DFT (PBEsol) predicts that scandium substituting for yttrium (next to 12 Ir, 1 Y and 3 Zr) in Y$_{3}$ZrIr$_{8}$ [Cm] (site fraction 1/9) has a length of lattice vector a of 9.114 Å, a unit-cell edge length b of 5.262 Å, a c of 9.118 Å, a mean dopant-site bond length (CN = 16) of 3.077 Å and an atomic volume change ΔΩ/Ω$_{0}$ of -0.520 %.

r2SCAN meta-GGA predicts that TiNb$_{4}$TaC$_{6}$ [P1] has a length of lattice vector a of 3.151 Å, a unit-cell edge length b of 6.305 Å and a c of 7.045 Å.

r2SCAN meta-GGA gives In substituting for Ga (site 4 of 6) in Ga3AlN3As [Pm] (1 in 12) a length of lattice vector a of 8.103 Å, a unit-cell edge length b of 3.359 Å, a c of 8.082 Å, a mean dopant-site bond length (CN = 4) of 2.231 Å and an atomic volume change ΔΩ/Ω$_{0}$ of 1.726 %.

r2SCAN meta-GGA predicts that carbon substituting for silicon in Ni$_{2}$SiO$_{4}$ [Fd-3m] (site fraction 1/4) has a length of lattice vector a of 7.949 Å, a mean dopant-site bond length (CN = 4) of 1.435 Å and an atomic volume change ΔΩ/Ω$_{0}$ of -3.410 %.

r2SCAN meta-GGA gives AlB$_{4}$P$_{3}$As$_{2}$ [R3m] a length of lattice vector a of 3.394 Å and a c of 42.42 Å.

r2SCAN meta-GGA predicts that Be substituting for Si in B20 CoSi [P213] (12.5% Be) (remark: doubtful) has a length of lattice vector a of 4.370 Å, a mean dopant-site bond length (CN = 13) of 2.499 Å and an atomic volume change ΔΩ/Ω$_{0}$ of -0.897 %.

r2SCAN meta-GGA predicts that RbGaBr6 [P1] has a length of lattice vector a of 6.409 Å, a unit-cell edge length b of 6.836 Å and a c of 7.435 Å.

r2SCAN+rVV10 predicts that Ta$_{2}$NbMoSe$_{8}$ [P-6m2] has a length of lattice vector a of 3.418 Å and a c of 26.03 Å.

Experiment gives AgIn2 (I4/mcm) a = 6.883, c = 5.615 Å (CuAl2 type). r2SCAN meta-GGA gives CuAl2-type AgIn$_{2}$ a length of lattice vector a of 6.857 Å and a c of 5.741 Å.

r2SCAN meta-GGA gives tin substituting for indium (site 1 of 3) in In$_{5}$Al$_{2}$Sb$_{7}$ [P1] (site fraction 1/10) a length of lattice vector a of 6.468 Å, a unit-cell edge length b of 7.933 Å, a c of 10.24 Å, a mean dopant-site bond length (CN = 4) of 2.886 Å and an atomic volume change ΔΩ/Ω$_{0}$ of 1.299 %.

r2SCAN meta-GGA predicts that Sr2Pt3NiAl4 [C222] has a length of lattice vector a of 6.167 Å, a unit-cell edge length b of 6.184 Å and a c of 10.13 Å.

r2SCAN meta-GGA gives arsenic substituting for tin in CaYSn$_{2}$ [P4/mmm] (site fraction 1/16) a length of lattice vector a of 3.529 Å, a c of 8.727 Å, a mean dopant-site bond length (CN = 12) of 3.369 Å and an atomic volume change ΔΩ/Ω$_{0}$ of -0.477 %.